Calculated properties

DFT-PBEsol predicts that Ba4P2S in Fd-3m, No. 227 has a volume per atom of 40.6 Å³ per atom. PBEsol+D3(BJ) predicts that C16H10ZnN4O2 in P-1, No. 2 (at 2 GPa) has a hole effective mass mh* harmonically averaged over directions of 1.905 mₑ.